We ran PBEsol on Ga substituting for Ge in Sc2V2GeSi [P4mm] (1 in 4) and found that its substitution energy is 0.91 eV.

We ran PBEsol on Fe on the Ti site in Au2Ti [No. 139] (substitution level 1/9) and found that its substitution energy is 1.90 eV.

When Cd on the In site in InTlCu2S4 [No. 82] (substitution level 1/4) is calculated with PBEsol, the substitution energy is 0.40 eV.

We ran r²SCAN on Sn on the Pt site in damiaoite (In2Pt) (substitution level 1/8) and found that its substitution energy is 1.92 eV.